BC<sub>4</sub>LiN<sub>4</sub> (P-43m) / DFT-r2SCAN / atomic volume: 16.6 Å³ per atom
intermetallic Yb<sub>3</sub>CoSn<sub>6</sub> (Cmcm) / DFT-r2SCAN / DOS at the Fermi level: 0.55 per eV per atom
C<sub>22</sub>H<sub>26</sub>N<sub>4</sub>O<sub>4</sub> (P-1) / r2SCAN+rVV10 / electron effective mass for density of states calculations: 5.9 m₀ / CB effective density of states at 300 K: 3.6e+20 cm^-3 / splitting between the lowest and second-lowest conduction bands: 0.11 eV / effective mass of holes: 6.6 m₀ / valence-band density-of-states effective mass: 5.4 m₀ / effective density of states at the valence band edge at 300 K: 3.2e+20 cm^-3
CMgN<sub>2</sub> (Pnma) / DFT-r2SCAN / m<sub>h</sub>* (∥ b): 0.81 m₀ / m<sub>h</sub>* along c: 14 m₀
tantalum vanadium telluride Ta<sub>2</sub>VTe<sub>4</sub> (C2/m) / DFT-r2SCAN / enthalpy of formation: -0.45 eV/atom
Cd<sub>2</sub>Li<sub>2</sub>O<sub>6</sub>Te (C2/m) / DFT-r2SCAN / electric field gradient V<sub>zz</sub> at Te: 2.34 ×10²¹ V/m² / η<sub>Q</sub>(Te): 0.26
TlAcFe2O6 (Imm2) / r2SCAN+U / d<sub>NN</sub>(Fe–O): 1.96 angstrom / d<sub>NN</sub>(Tl–O): 2.19 angstrom / d<sub>NN</sub>(Ac–O): 2.41 angstrom
strontium rhodium palladium hydride Sr<sub>2</sub>RhPdH<sub>6</sub> (I4/mmm) / DFT-r2SCAN / ρλ figure of merit along the worst transport axis: 46.1 ×10⁻¹⁶ Ω m²
C10H12Br4CoN2 (P-1) / r2SCAN+rVV10 / energy above the hull (EAH): 166 meV per atom / cohesive energy E<sub>c</sub>: 4.52 eV/atom / D<sub>calc</sub>: 2.32 g/cc
lithium palladium rhodium fluoride Li<sub>2</sub>PdRhF<sub>8</sub> (Cmmm) / DFT-r2SCAN / magnetic moment at the Pd site: 0.67 μB
scandium ruthenium arsenide ScRu<sub>6</sub>As<sub>4</sub> (P-6m2) / DFT-r2SCAN / electric field gradient V<sub>zz</sub> at Sc: -1.00 ×10²¹ V/m² / η<sub>Q</sub>(Sc): 0.00 / magnitude of C<sub>Q</sub>(Sc): 5.33 MHz / highest ν<sub>NQR</sub>(Sc): 1.14 MHz
calcium bismuth manganese oxide Ca<sub>2</sub>BiMnO<sub>6</sub> (Cmc2<sub>1</sub>) / r2SCAN+U / B/G: 2.19 / longitudinal elastic wave velocity (v<sub>l</sub>): 4.79 km/s / transverse sound velocity: 2.55 km/s / mean sound velocity v<sub>m</sub>: 2.85 km/s / θ<sub>D</sub>: 348 K / κ<sub>ph</sub>,min: 0.93 W m-1 K-1
F<sub>6</sub>GeLiTl (P312) / r2SCAN + spin-orbit coupling / valence-band spin splitting: 1 meV / spin-orbit-induced spin splitting in the conduction band: 36 meV / k-linear conduction-band spin-splitting coefficient: 0.27 eV Å
cerium palladium chloride CePdCl<sub>6</sub> (P-1) / r2SCAN+rVV10 / occupied Cl 3p band centre relative to the VBM: -2.47 eV
K<sub>3</sub>B<sub>3</sub>O<sub>4</sub>(OH)<sub>4</sub>·2H<sub>2</sub>O (Cmc2<sub>1</sub>) / DFT-r2SCAN / mean Bader atomic volume of potassium: 19.3 Å³ / mean Bader atomic volume of hydrogen: 1.7 Å³ / mean Bader atomic volume of boron: 1.4 Å³ / mean Bader atomic volume of oxygen: 16.0 Å³
Sr2TiMoO6 (C2/m, #12) / r2SCAN+U / magnitude of C<sub>Q</sub>(Ti): 12.3 MHz / highest ν<sub>NQR</sub>(Ti): 2.62 MHz / electric field gradient V<sub>zz</sub> at Mo: -10.8 ×10²¹ V/m² / η<sub>Q</sub>(Mo): 0.10 / magnitude of C<sub>Q</sub>(Mo): 5.74 MHz / highest ν<sub>NQR</sub>(Mo): 1.72 MHz
intermetallic La<sub>2</sub>Ag<sub>2</sub>Zn (C2/m) / DFT-r2SCAN / elastic modulus c<sub>11</sub>: 60.7 GPa / elastic modulus c<sub>12</sub>: 46.8 GPa / elastic modulus c<sub>13</sub>: 44.3 GPa / elastic modulus c<sub>22</sub>: 83.7 GPa / elastic modulus c<sub>23</sub>: 49.3 GPa / elastic modulus c<sub>33</sub>: 65.7 GPa
Rb3ReH8 (I-42m) / DFT-r2SCAN / electron effective mass for density of states calculations: 0.95 m₀ / CB effective density of states at 300 K: 2.3e+19 cm^-3 / splitting between the lowest and second-lowest conduction bands: 0.52 eV / effective mass of holes: 13 m₀ / valence-band density-of-states effective mass: 20 m₀ / effective density of states at the valence band edge at 300 K: 2.3e+21 cm^-3
intermetallic YCuZn<sub>4</sub> (Pmma) / DFT-r2SCAN / DOS at the Fermi level: 0.40 per eV per atom
FeSi-type GaPd / DFT-r2SCAN / electric field gradient V<sub>zz</sub> at Ga: -5.89 ×10²¹ V/m² / η<sub>Q</sub>(Ga): 0.00 / magnitude of C<sub>Q</sub>(Ga): 24.4 MHz / highest ν<sub>NQR</sub>(Ga): 12.2 MHz
HfZrCoIr (F-43m) / r2SCAN + spin-orbit coupling / local orbital moment on Hf for spin quantisation along the a axis: -0.005 μB / local orbital moment on Co for spin quantisation along the a axis: 0.059 μB / local orbital moment on Ir for spin quantisation along the a axis: 0.032 μB
Sr2Pt3AuZn4 (P-4m2) / DFT-r2SCAN / d<sub>NN</sub>(Pt–Zn): 2.50 angstrom / d<sub>NN</sub>(Au–Zn): 2.58 angstrom / d<sub>NN</sub>(Sr–Zn): 3.34 angstrom
intermetallic MgPd<sub>6</sub>In (P-6m2) / DFT-r2SCAN / mean Bader atomic volume of magnesium: 5.5 Å³ / mean Bader atomic volume of palladium: 17.6 Å³ / mean Bader atomic volume of indium: 14.4 Å³
cerium yttrium sulfide CeYS<sub>3</sub> (Pnma) / DFT-r2SCAN / magnetic moment per atom: 0.20 μ_B/atom
iron iridium oxide FeIrO<sub>5</sub> (P-1) / r2SCAN+U / elastic modulus c<sub>11</sub>: 176 GPa / elastic modulus c<sub>12</sub>: 54.3 GPa / elastic modulus c<sub>13</sub>: 49.1 GPa / elastic modulus c<sub>22</sub>: 168 GPa / elastic modulus c<sub>23</sub>: 56.3 GPa / elastic modulus c<sub>33</sub>: 217 GPa
intermetallic Ta<sub>2</sub>MnFe<sub>3</sub> (P6<sub>3</sub>/mmc) / DFT-r2SCAN / spectral width of the indefinite-permittivity range: 0.00 eV / avg. Im ε<sub>inter</sub> for λ from 800 to 2500 nm: 61
potassium thallium indium bromide K<sub>2</sub>TlInBr<sub>6</sub> (R3) / r2SCAN+rVV10 shifted to the HSE06 gap / ordinary index n<sub>o</sub> at 589 nm (E ⊥ c): 1.97 / refractive index along the c axis at 589 nm: 1.94
intermetallic MnGa<sub>3</sub> (P4<sub>2</sub>/mnm) / DFT-r2SCAN / d<sub>NN</sub>(Mn–Ga): 2.41 angstrom
Sc2Mn2Fe15 (R-3m) / DFT-r2SCAN / enthalpy of formation: 0.03 eV/atom
Bi<sub>2</sub>Cl<sub>2</sub>MgMnS<sub>4</sub> (C2/m) / DFT-r2SCAN / theoretical E<sub>gap</sub>: 1.71 eV
nickel manganese chloride NiMnCl<sub>4</sub> (P2/m) / r2SCAN+U+rVV10 / d<sub>NN</sub>(Ni–Cl): 2.42 angstrom / d<sub>NN</sub>(Mn–Cl): 2.52 angstrom
H<sub>3</sub>STl (Pmc2<sub>1</sub>) / DFT-HSE06 / theoretical minimum direct band gap: 3.17 eV / theoretical band gap in the presence of spin-orbit coupling: 2.32 eV / theoretical E<sub>g</sub>^dir (with SOC): 2.73 eV